DFT results

Task: estimate the r2SCAN with semicore states result for an O atom (bonded to 2 In and 1 Ga at 1.87 to 2.24 Å) in amorphous InGaZnO4 (defect-free, quenched sample 3) (remark: such values missed their lab check; a learned potential made the glass).
Answer: quadrupole coupling C_Q of ¹⁷O 5.89 MHz